Calculated properties

Within LDA, Hf₂PbSrO₆ (space group P4/nbm) (remark: doubtful: it includes the strain energy of another functional's geometry) is found to have a relative energy vs. I-42m ordering of 0.605 meV per atom. Ti₂PbSrO₆ (space group P4/mmm) (P4/mmm order with 67% unlike pairs) was studied in PET-MAD-S 1.6+D3(BJ) (machine-learned potential) (remark: doubtful: the cell's symmetry or starting geometry may have kept it from a lower structure), where its relative energy vs. I-42m ordering equals -2.086 meV per atom. InTl₂SbS₄ (space group P-42c) was studied in PBE0 (remark: doubtful: it includes the strain energy of another functional's geometry), where its relative energy vs. I-42m ordering equals -0.115 meV per atom. Within PBEsol, Cu2HgSiTe4 (space group C2) is found to have a relative energy vs. I-42m ordering of 17.60 meV per atom.